Computed values

With hybrid DFT (HSE06), we obtain for Sn_Al (15-fold site) in trigonal niobium chromium aluminum carbide Nb3CrAl2C2 (P3m1) (1 in every 8 substituted) a substitution energy of 0.6 eV.
Calculations on N_O (site 2 of 3) in MnSr2Ge2O7 melilite (1 in every 28 substituted) with DFT (r2SCAN) yield a substitution energy of 4.7 eV.
Calculations on Zr_Ti in cubic Ti-Rh-Co compound TiRhCo4 (F-43m) (1 in every 4 substituted) with BLYP (remark: doubtful: it includes the strain energy of another functional's geometry) yield a substitution energy of -0.3 eV.
With MACE-MPA-0 (machine-learned potential), we obtain for P substituting for S (site 2 of 4) in Y5S7 (C2/m) (1 in 21) a substitution energy of 1.7 eV.
With DFT-LDA, we obtain for La substituting for Zr (4-fold site) in Zr3GeO8 (I-42m) (1 in 6) (remark: doubtful: it includes the strain energy of another functional's geometry) a substitution energy of 3.2 eV.
Calculations on F substituting for N in pyrite-type GeN2 (Pa-3) (1 in 16) with hybrid DFT (HSE06) (remark: doubtful: it includes the strain energy of another functional's geometry) yield a substitution energy of -0.9 eV.
Calculations on Ga_Sb in rhombohedral palladium platinum antimonide PdPt2Sb2 (R-3m) (1 in every 14 substituted) with hybrid DFT (HSE06) (remark: doubtful) yield a substitution energy of 0.0 eV.
With hybrid DFT (HSE06), we obtain for Hf_Pb in clausthalite (PbSe) (1 in every 16 substituted) (remark: doubtful: it includes the strain energy of another functional's geometry) a substitution energy of -0.2 eV.
Calculations on Al_Si in orthorhombic platinum silicide PtSi2 (Pnnm) (1 in every 16 substituted) with r2SCAN+SOC (remark: doubtful: it includes the strain energy of another functional's geometry) yield a substitution energy of 0.0 eV.
Calculations on Ga_Hg in tetragonal magnesium cadmium mercury selenide Mg2CdHgSe4 (I-42m) (1 in every 4 substituted) with AM05 (remark: doubtful: it includes the strain energy of another functional's geometry) yield a substitution energy of 0.1 eV.
With optB88-vdW, we obtain for Hg_Ga (4-fold site) in tetragonal Sr-Zn-Ga-Al compound Sr2ZnGa3Al4 (P-4m2) (1 in every 12 substituted) (remark: doubtful: it includes the strain energy of another functional's geometry) a substitution energy of 0.3 eV.
With r2SCAN+rVV10, we obtain for O_N (next to 4 Hf and 2 Zr) in tetragonal hafnium zirconium titanium nitride Hf2ZrTiN4 (P4/mmm) (1 in every 16 substituted) a substitution energy of -1.0 eV.
With PET-OMAD-S (machine-learned potential), we obtain for Mg_Sc in tetragonal lanthanum scandium phosphide LaScP (I4/mmm) (1 in every 10 substituted) a substitution energy of 0.3 eV.
With DFT (PBEsol), we obtain for Li substituting for Cu in Pt3Cu2 (P-3m1) (1 in 14) a substitution energy of -0.9 eV.
With DFT (PBEsol), we obtain for Si substituting for C in YRhBC (P4/nmm) (1 in 8) (remark: doubtful) a substitution energy of -0.1 eV.
With hybrid DFT (HSE06), we obtain for Sn_Bi in trigonal LiGeBiTe3 (P3m1) (1 in every 4 substituted) (remark: doubtful: it includes the strain energy of another functional's geometry) a substitution energy of 0.4 eV.